Simulation summary

When orthorhombic K2NaScP2 (Ibam) is calculated with r²SCAN, the magnetization M is 0.00 μB/atom. We ran r2SCAN+U on tetragonal Mo2HF7 (I41md) and found that its magnetization M is 0.00 μB/atom. We ran r²SCAN on Zr3MoCdAl2 (Pmmm) and found that its magnetization M is 0.00 μB/atom. We ran r²SCAN on YIrGe2 (Immm) and found that its magnetization M is 0.00 μB/atom.